Simulation summary

Co2Ca4SrN4 (P4/ncc, #130) by r2SCAN => mean Bader charge on strontium atoms 1.43 e, mean Bader charge on calcium atoms 1.42 e, mean Bader charge on cobalt atoms 0.02 e, mean Bader charge on nitrogen atoms -1.79 e
Pd9Cr2Te (P4/mmm, #123) by r2SCAN => Cr-3d N(E_F) per eV per Cr atom 1.52, Pd-4d N(E_F) per eV per Pd atom 1.03, Te-5s N(E_F) per eV per Te atom 0.057, Te-5p N(E_F) per eV per Te atom 0.82